## m-HfO$_{2}$, Os substituting for Hf, charge +1, spin 3/2, about C1 symmetry, nucleus: Os with 6 O at 1.89 to 2.05 Å, part of the defect and with the most spin
DD-PBE0 on HSE06 geometries results
atomic spin population (Voronoi partitioning): 2.114 electrons

## 4H-CSi, complex formed by P substituting for C and Ti substituting for Si, 4H polytype, charge 0, spin 1/2, on the quasi-cubic site of C and the quasi-cubic site of Si, about Cs symmetry, nucleus: Si with 4 C at 1.84 to 1.94 Å, 2.69 Å from the atom with the most spin, mean of 2 alike
HSE06 results
remark: not fully relaxed
atomic spin population (Voronoi partitioning): 0.021 electrons
net s-electron spin within the atom's projector augmented-wave sphere: 0.002 electrons
integrated p spin density inside the atomic PAW sphere: -0.002 electrons
d-projected spin magnetization within the atom's PAW sphere: 0.009 electrons